Calculated properties

## rutile TiO2 in P42/mnm, Hg on Ti's site, charge -1, spin 1/2, about Ci symmetry, nucleus: O with 2 Ti at 1.83 to 1.86 Å and 1 Hg at 2.31 Å, 2.31 Å from the atom with the most spin, mean of 2 alike
PBEsol on HSE06 geometries results
remark: this charge is never the stable one
isotropic part of the ¹⁷O hyperfine tensor: -1.90 MHz
¹⁷O anisotropic HFCC A<sub>aniso</sub> (A∥ = A<sub>iso</sub> + 2A_aniso): -6.52 MHz
¹⁷O nuclear quadrupole coupling e²Qq/h: -2.32 MHz
N↑ − N↓ in the atom's Voronoi cell: 0.039 electrons